Computed values

Q: What does PBEsol give for hexagonal CoIr (P6₃/mmc) (remark: not the ground state)?
A: The magnetization M is 1.0 Bohr magnetons per atom.

Task: estimate the WC result for orthorhombic AlNiCo₂ (Pmmm) (same cell size and shape as Co₂PtAl).
Answer: magnetization M 0.7 Bohr magnetons per atom

Task: estimate the PBE result for FePtNi6 (P4/mmm) (-1.5% uniaxial strain along [001]).
Answer: magnetization M 0.9 Bohr magnetons per atom

Task: estimate the LDA result for orthorhombic CoFeB₂ (Amm2).
Answer: magnetization M 0.2 Bohr magnetons per atom

Task: estimate the LAK result for monoclinic VNaP₂S₇ (C2).
Answer: magnetization M 0.2 Bohr magnetons per atom

Q: What does RPBE give for tetragonal OsK₂F₅Br (I4mm)?
A: The magnetization M is 0.2 Bohr magnetons per atom.

Q: What does LDA give for tetragonal FeKF₃ (P4/mmm)?
A: The magnetization M is 0.0 Bohr magnetons per atom.

Q: What does PBE give for cubic ZrFe₂O₄ (Fd3̄m)?
A: The magnetization M is 1.1 Bohr magnetons per atom.

Q: What does PBE give for cubic ErHF (F4̄3m) (external pressure of 12 GPa)?
A: The magnetization M is 0.7 Bohr magnetons per atom.

Task: estimate the r2SCAN+rVV10 result for hexagonal Gd₂O₃ (P6/mmm).
Answer: magnetization M 2.8 Bohr magnetons per atom

Q: What does r2SCAN give for tetragonal FeMnCr₄B₄ (P4/m) (same cell size and shape as Mo₄MnFeB₄)?
A: The magnetization M is 0.8 Bohr magnetons per atom.

Task: estimate the PBEsol result for a freestanding sheet of VCl₃ (isotropic in-plane strain of +3%).
Answer: magnetization M 0.5 Bohr magnetons per atom